Simulation summary

formula	system	method	remark	binding energy per atom against free atoms (positive if bound) [eV]
nickel cluster (n = 4) on a bare alpha-phase Al2O3(0001) substrate	most stable configuration found, no reaction with the surface	rev-vdW-DF2	the same calculation in r2SCAN+rVV10 missed its lab check; the program warned about an electronic state; the flat form isn't level	3.17
Sn_5 cluster on α-cristobalite SiO2(101) functionalized with F at 4.9 per nm²	most stable configuration found, no reaction with the surface	rev-vdW-DF2	the same calculation in r2SCAN+rVV10 missed its lab check; the program warned about an electronic state	2.55
3-atom Pt cluster on Ru(0001), with a full layer of H in fcc hollows	putative ground state, reactive adsorption included	PBEsol	the same calculation in r2SCAN+rVV10 missed its lab check; it reacts with the surface, and a lower structure may well be missing; the program warned about an electronic state	5.72
Pt cluster of 2 atoms on the Si(111) surface, each top Si site bearing a single CH3	most stable configuration found, no reaction with the surface	rev-vdW-DF2	the same calculation in r2SCAN+rVV10 missed its lab check; rests on an intact structure that is metastable against reacting with the surface; the program warned about an electronic state	2.38
Ni_6 cluster on 1L-MoS2	most stable configuration found, no reaction with the surface	rev-vdW-DF2	the same calculation in r2SCAN+rVV10 missed its lab check; the program warned about an electronic state	3.56